Calculated properties

According to B3LYP-D4/C-PCM, the first intermediate in the aqueous oxidation of the Si-Si bond of Si(OH)3-Si(SiH3)3 (a cluster model of silicon) by peracetic acid (3 further explicit waters, etchant at 1 mol/L, multistep oxidation; at this point: adduct) has a Si-Si distance (bond to the leaving group) of 2.377 Å.
At the ωB97X-D3(BJ) level, the gas-phase OA reaction Ru(cod)(CO)2 + Si2H6 ⟶ Ru(SiH3)2(cod)(CO)2 (cod: 1,5-cyclooctadiene) shows a Si-Si distance (broken bond, in the product) of 3.00 Å, a Si-Si Mayer bond order (broken bond, in the product) of 0.13, a Ru-Si distance (shorter new bond in the product) of 2.40 Å, a Ru-Si Mayer bond order (shorter new bond in the product) of 0.81, a Ru-Si distance (longer new bond in the product) of 2.44 Å and a Ru-Si Mayer bond order (longer new bond in the product) of 0.78.
At the B3LYP-D4/C-PCM level, the third intermediate in the aqueous cleavage of the Si-Si bond of SiHF-Si on an edge of a ten-atom cage cut from silicon and capped with H, as on a (100) face (a cluster model of silicon) by NH2O⁻ (3 further explicit waters, etchant at 1 mol/L, associative path; at this point: with the bond broken and a new group on the center) shows a Si-Si distance (bond to the leaving group) of 5.467 Å.
At the B3LYP-D4/C-PCM level, the second intermediate in the aqueous cleavage of the Si-Si bond of Si(SiH3)F2-SiH3 (a cluster model of silicon) by OH⁻ (2 further explicit waters, etchant at 1 mol/L, associative path; at this point: with the bond broken and a new group on the center) shows a Si-Si distance (bond to the leaving group) of 4.102 Å, a Si-O distance (new bond) of 1.616 Å and an angle between the new bond and the bond to the leaving group of 46 degrees.